Q: What does BEEF-vdW give for Al<sub>2</sub>SiO<sub>5</sub> (space group No. 63)?
A: The m<sub>e</sub>* is 0.42 m_e.

Q: What does TASK give for SrCO<sub>3</sub> (space group No. 11)?
A: The m<sub>e</sub>* is 1.86 m_e.

Q: What does r2SCAN+D3(BJ) give for HgB<sub>2</sub>C<sub>8</sub>N<sub>8</sub> (space group No. 164)?
A: The m<sub>e</sub>* is 1.34 m_e.

Q: What does DFT (LDA) give for HgZn<sub>2</sub>SSe<sub>2</sub> (space group No. 119) (remark: doubtful: the gap is so narrow that the bands may be inverted)?
A: The m<sub>e</sub>* is 0.03 m_e.

Q: What does DFT-PBEsol give for Sr<sub>2</sub>Mo<sub>3</sub>WS<sub>12</sub> (space group No. 5)?
A: The m<sub>e</sub>* is 0.37 m_e.

Task: estimate the DFT-PBEsol result for Tl<sub>4</sub>ZnHgSn<sub>2</sub>S<sub>8</sub> (space group No. 3).
Answer: m<sub>e</sub>* 0.63 m_e

Task: estimate the DFT-PBEsol result for InCuSnS<sub>3</sub> (space group No. 40).
Answer: m<sub>e</sub>* 0.32 m_e

Task: estimate the DFT-PBEsol result for GaAl<sub>4</sub>P<sub>2</sub>As<sub>3</sub> (space group No. 160).
Answer: m<sub>e</sub>* 0.33 m_e